When Na-doped m-HfO₂ (P21/c), 6.25 cat% Na, with 4.69% compensating O vacancies (fully relaxed, single Hf₃₀Na₂O₆₁ SQS) is calculated with PBEsol (remark: not checked against measurements), the mean optical permittivity is 4.74.

When Sc,P-codoped polar orthorhombic HfO₂ (Pca2₁) with 3.12% Sc and 3.12% P on the cation sites (fully relaxed, single Hf₃₀ScPO₆₄ SQS) is calculated with HSE06 (remark: not checked against measurements), the mean optical permittivity is 4.35.